{"formula": "zirconium(IV) telluride", "sg": "P-3m1, #164", "case": "2D sheet, number of layers: 3", "xc": "LDA", "density of electronic states g(E) within roughly 0.2 eV on either side of the Fermi level [states/eV per atom]": 0.326}
{"formula": "AuFeTe2", "sg": "P-3m1", "case": "(10-10) surface, 14.3 Å film", "xc": "GGA-PBEsol", "remark": "doubtful", "density of electronic states g(E) within roughly 0.2 eV on either side of the Fermi level [states/eV per atom]": 1.012}
{"formula": "(0001) rhombohedral trinickel disulphide surface", "case": "t_film = 7.0 Å", "xc": "r²SCAN+rVV10", "density of electronic states g(E) within roughly 0.2 eV on either side of the Fermi level [states/eV per atom]": 0.981}
{"formula": "ZrTi2C3", "sg": "P-3m1", "case": "(10-10) surface, 11.0 Å film", "xc": "GGA-PBE", "density of electronic states g(E) within roughly 0.2 eV on either side of the Fermi level [states/eV per atom]": 0.506}